First-principles data

Q: What does rev-vdW-DF2 give for the band of the bend of OH bonded to Si (mixed with the Si-O stretch of OH bonded to Si; motion of the slab's own bonds; the lower in wavenumber of 2 such; 3 modes per cell) at the reacting site after the step O-HfCl3* + glycol → O-HfCl2(OCH2CH2OH)* + HCl (earlier: HfCl4 binds at O-H and loses Cl as HCl) on OH-terminated α-cristobalite SiO2(101) with 4.9 single Si-OH groups per nm² (1.6 nm² surface cell) (remark: such values missed their lab check in r2SCAN+rVV10; the product may have lower forms)?
A: The harmonic wavenumber (intensity-weighted mean) is 851 cm-1.